Simulation summary

* Ni₂Cu₂Al₃ (R3m, no. 160), Pd_Ni (site 2 of 2), 12.5% Pd substitution: LDA density of states within about 0.4 eV of the Fermi energy 0.532 states/eV per atom
* Hf₂Si (I4/mcm, no. 140): r²SCAN density of states within about 0.4 eV of the Fermi energy 0.395 states/eV per atom
* CaMgY₂ (P4mm, no. 99), neutral V_Y (next to 4 Ca and 8 Y), 32-atom host supercell: HISS density of states within about 0.4 eV of the Fermi energy 1.038 states/eV per atom
* CoNi₆Ge₄ (P3m1, no. 156), neutral V_Ge (next to 8 Ni), 33-atom host supercell: r2SCAN+rVV10 density of states within about 0.4 eV of the Fermi energy 0.622 states/eV per atom
* Fe3Co4NiB4 (Cmm2), neutral Ni-on-Fe antisite (next to 4 B, 8 Co, 2 Fe and 1 Ni), 36-atom cell: r2SCAN+rVV10 density of states within about 0.4 eV of the Fermi energy 0.545 states/eV per atom, spin polarization near the Fermi level -51.81 %, total spin magnetic moment of the cell 35.99 μB, maximum spin magnetic moment on a single atom 2.586 μB
* ordered W₀.₆₂₅Mo₀.₃₇₅ (Pmm2, no. 25), neutral V_W (site 1 of 5), 32-atom host supercell: HSE density of states within about 0.4 eV of the Fermi energy 0.392 states/eV per atom
* Sr₃ScTa₂O₉ (P3̄m1, no. 164), Ba_Sr (site 2 of 2), sublattice concentration 1/6: GGA-PBEsol density of states within about 0.4 eV of the Fermi energy 0.183 states/eV per atom
* Y₂ScAs₂ (P4/mbm, no. 127), neutral Asᵢ, 30-atom host supercell: AM05 density of states within about 0.4 eV of the Fermi energy 0.639 states/eV per atom
* ZrTi2Ir2RhIn3 (Amm2): r²SCAN (remark: doubtful: the average over energy may be far from the value at the Fermi level itself, and can even change the other way) density of states within about 0.4 eV of the Fermi energy 0.466 states/eV per atom
* Hf₂Pt₉Ga (P4/mmm, no. 123), neutral V_Pt (site 2 of 4), 24-atom host supercell: rMS-RPBEl density of states within about 0.4 eV of the Fermi energy 0.371 states/eV per atom
* Pt2Pd4GeSi2 (P1), neutral Si vacancy (site 2 of 2), 27-atom cell: r2SCAN+D3(BJ)+SOC density of states within about 0.4 eV of the Fermi energy 0.337 states/eV per atom
* Y6PAs5 (C2/m): LDA density of states within about 0.4 eV of the Fermi energy 0.119 states/eV per atom
* D022 TiAl₃ (I4/mmm, no. 139), Sb_Ti, 20% Sb substitution: LDA density of states within about 0.4 eV of the Fermi energy 0.403 states/eV per atom
* ZrTi5Pt4Ni2 (Pm): r²SCAN density of states within about 0.4 eV of the Fermi energy 0.745 states/eV per atom
* RuBi₂O₆ (C2/m, no. 12): BEEF-vdW density of states within about 0.4 eV of the Fermi energy 0.326 states/eV per atom
* Au₃Ag₃In₂ (Pmmm, no. 47): r²SCAN density of states within about 0.4 eV of the Fermi energy 0.270 states/eV per atom
* CaYAu2Ga4 (Amm2): vdW-DF-C09 density of states within about 0.4 eV of the Fermi energy 0.290 states/eV per atom
* Hf₄Zr₂C₅ (R3̄m, no. 166), Nb_Hf (site 1 of 2), sublattice concentration 1/12: SCAN+rVV10 density of states within about 0.4 eV of the Fermi energy 0.378 states/eV per atom
* Au₁₃In₃ (P6̄m2, no. 187), Cd_In (site 1 of 2), sublattice concentration 1/6: MS-PBEl density of states within about 0.4 eV of the Fermi energy 0.291 states/eV per atom
* CaPd₃Si₂ (Imm2, no. 44), Ta_Ca (site 2 of 2), sublattice concentration 1/6: HSE12s density of states within about 0.4 eV of the Fermi energy 0.342 states/eV per atom
* CsCl-type TiRu, Mn_Ru, sublattice concentration 1/16: r2SCAN+rVV10 (remark: doubtful: the average over energy may be far from the value at the Fermi level itself, and can even change the other way) density of states within about 0.4 eV of the Fermi energy 0.239 states/eV per atom
* NbRuNiAl (F4̄3m, no. 216), Pd_Ru, sublattice concentration 1/8: BEEF-vdW density of states within about 0.4 eV of the Fermi energy 0.919 states/eV per atom
* YCoAl₅ (P4/mmm, no. 123), Fe_Co, 16.7% Fe substitution: OFR2 density of states within about 0.4 eV of the Fermi energy 0.321 states/eV per atom
* Zr₄AuSnC₂ (P6̄m2, no. 187), neutral Cᵢ, 32-atom host supercell: r²SCAN density of states within about 0.4 eV of the Fermi energy 0.428 states/eV per atom